Computed values

compound  space group  case  theory  remark  result
HfTi2Si3  C2  -  DFT (r2SCAN)  -  mean bond length at the Ti site for 7-fold coordination 2.664 Å; mean bond length at the Hf site for 7-fold coordination 2.692 Å
CaAg2S2  P-3m1  Hg substituting for Ag, 1 in 18  SCAN+rVV10  -  calculated largest eigenvalue gap in the neighborhood of the Fermi level 0.509 eV; calculated occupied-unoccupied gap 0.000 eV
TiMnFeCo  F-43m  (1 1 0) face, 8.1 Å slab  DFT (r2SCAN)  doubtful  ⟨d<sub>NN</sub>⟩ 2.473 Å; film thickness (nucleus to nucleus) 6.452 Å; minimum interatomic distance 2.431 Å
La3Y5Bi4As2Te2  Cm  -  optB88-vdW  doubtful: it includes the strain energy of another functional's geometry  La<sub>4</sub>Bi<sub>2</sub>AsTe–Y<sub>4</sub>Bi<sub>2</sub>AsTe mixing energy (P2/m endmembers as reference) 22.83 meV/atom